compound & space group & system & method & remark & result \\
\hline
α-cristobalite SiO2(101) with 4.9 single silanols per nm² & - & band of the bend of OH bonded to Si (mixed with the Si-O stretch of OH bonded to Si; the 3rd highest in wavenumber of 4 such; one mode per cell) at the reacting site after the step O-H* + Si(nPr)(OMe)3 → O-Si(nPr)(OMe)2* + MeOH, 1.6 nm² cell & DFT (PBEsol) & such values missed their lab check in r2SCAN+rVV10; the product may have lower forms & harmonic frequency ω 926 cm⁻¹ \\
4H-CSi & P6$_3$mc, no. 186 & substitutional nitrogen on the carbon site neighboring substitutional oxygen on the carbon site, 4H polytype, charge -1, C1 symmetry, local vibrational mode: the highest of 2, an asymmetric Si-O-Si stretch & HSE06 at r2SCAN's lattice & - & harmonic frequency ω 1034 cm⁻¹ \\
hydroxylated (0001) surface of α-Al$_2$O$_3$ at a bridging OH coverage of 15.3 nm⁻² & - & band of the bend of OH bonded to two Al (the 4th highest in wavenumber of 4 such; one mode per cell) at the reacting site after the step O-H* + MoCl5 → O-MoCl4* + HCl, A$_{cell}$ = 1.4 nm² & DFT (PBEsol) & such values missed their lab check in r2SCAN+rVV10; the product may have lower forms & harmonic frequency ω 822 cm⁻¹ \\
β-Si$_3$N$_4$(0001) with 6.0 NH$_2$/nm² and 6.0 NH/nm² & - & band of the symmetric N-H stretch of weakly hydrogen-bonded NH2 bonded to Hf and Si (one mode per cell) at the reacting site before the step N-HfCl2(NH2)* + NH3 → N-HfCl(NH2)2* + HCl (earlier: HfCl4 binds at N-H and loses Cl as HCl, then NH3 replaces the grafted group's Cl with NH2, releasing HCl), A$_{cell}$ = 1.5 nm² & r2SCAN+rVV10 & such values missed their lab check in r2SCAN+rVV10 & harmonic frequency ω 3484 cm⁻¹; harmonic wavenumber after deuteration (H → D) 2520 cm⁻¹ \\
OH/Si(111) at 1 ML coverage (one OH atop each surface Si) & - & band of the torsion of OH bonded to Si (2 modes per cell) at the reacting site before the step O-H* + MoO2Cl2 → O-MoO2Cl* + HCl, A$_{cell}$ = 1.2 nm² & r2SCAN+rVV10 & an idealized termination; less sure, as it couples to atoms that were held & intensity-weighted harmonic frequency ΣI_iω_i/ΣI_i 329 cm⁻¹; harmonic wavenumber after deuteration (H → D) 256 cm⁻¹ \\
wurtzite GaN & P63mc & Al on Ga's site next to interstitial N, charge +2, C1 symmetry, local vibrational mode: the 2nd highest of 8 & RPBE at r2SCAN's lattice & - & harmonic wavenumber for a supercell of 72 lattice sites with single-k-point sampling 793 cm⁻¹ \\
hydroxylated monoclinic HfO2(001), with 7.6 bridging OH per nm² & - & band of the bend of OH bonded to two Hf (the 2nd highest in wavenumber of 4 such; 2 modes per cell) at the reacting site before the step O-H* + (O)2HfCl2* → (O)3HfCl* + HCl (earlier: HfCl4 binds at O-H and loses Cl as HCl, then the grafted group loses Cl as HCl to another O-H; one surface proton had also moved), 1.1 nm² cell & DFT (PBEsol) & such values missed their lab check in r2SCAN+rVV10 & intensity-weighted harmonic frequency ΣI_iω_i/ΣI_i 868 cm⁻¹ \\
amorphous InGaZnO$_4$ surface carrying 6.9 × 10¹⁴ OH/cm² & - & band of the antisymmetric Si-H stretch of SiH2 bonded to two O (one mode per cell) at the reacting site after the step O-SiH2(NEt2)* + H2O → O-SiH2(OH)* + HNEt2 (earlier: SiH2(NEt2)2 binds at O-H and loses NEt2 as HNEt2), A$_{cell}$ = 1.2 nm² & DFT (PBEsol) & such values missed their lab check in r2SCAN+rVV10; one small patch, and a learned potential made the glass; the product may have lower forms & harmonic frequency ω 2030 cm⁻¹ \\
zinc-blende GaAs & F-43m & Ga on As's site next to O on As's site, charge +1, C1 symmetry, local vibrational mode: the 2nd highest of 2 & PBEsol at r2SCAN's lattice & the ground state's spin is unsure; the cell may be too small & harmonic wavenumber for a supercell of 64 lattice sites with single-k-point sampling 398 cm⁻¹ \\
Ge(100)-(2×1) with 0.5 ML SH and 0.5 ML H (one of each on every dimer, SH all on one side of the row) & - & band of the Mo-O stretch of O bonded to Mo (the lower in wavenumber of 2 such; one mode per cell) at the reacting site after the step S-H* + MoO2Cl2 → S-MoO2Cl* + HCl, A$_{cell}$ = 1.3 nm² & DFT (PBEsol) & the product may have lower forms & harmonic frequency ω 907 cm⁻¹ \\
clean Mo(110) surface & - & band of the antisymmetric Mo-N stretch of NH bonded to two Mo and N (mixed with the skeletal bend at NH bonded to two Mo and N; Mo-N stretch of NH2 bonded to Mo and N; one mode per cell) at the reacting site after the step N2H4 → NHNH2* + H* (N2H4 dissociates at a bond to H), A$_{cell}$ = 1.1 nm² & rev-vdW-DF2 & such values missed their lab check in r2SCAN+rVV10; the product may have lower forms & harmonic frequency ω 380 cm⁻¹ \\